| Formula | Space group | Theory | r2SCAN+U coherence fraction κ_C/(κ_P + κ_C) at 300 K [%] | Lattice thermal conductivity anisotropy κ_max/κ_min at 300 K (r2SCAN+U, BTE) | κ_lat along the lowest-conductivity axis (T = 300 K, BTE, r²SCAN+U) [W/m-K] | r2SCAN+U average phonon linewidth-to-frequency ratio at 300 K [%] | Tr(κ_ph)/3 at 300 K from the phonon Boltzmann equation at the r2SCAN+U level [W/m-K] | experiment |
|---|---|---|---|---|---|---|---|---|
| SrMoO4 | P21/c | Boltzmann equation in r2SCAN+U | 55 | 1.46 | 0.71 | 6.3 | 0.87 | SrMoO4 (tetragonal, I41/a): thermal conductivity = 4 W/(m K) (single crystal, along a, 300 K) |